Q: What does r2SCAN+rVV10 give for an unsupported (-111) nanosheet comprising 6 cationic layers of m-ZrO$_{2}$ (P21/c) (bare, doped with 1 Be for Zr and 1 O vacancy per 44 Å² cell, dopants in the outermost cation layer) (remark: not checked against measurements)?
A: The mean Be ECoN is 3.0, the mean beryllium bond length ⟨d⟩ is 1.575 Å, the average Bader effective charge of Be is 1.73 e, the closest Be-to-O-vacancy distance is 2.60 Å and the average bond vector change in regions remote from the dopants is 0.01 Å.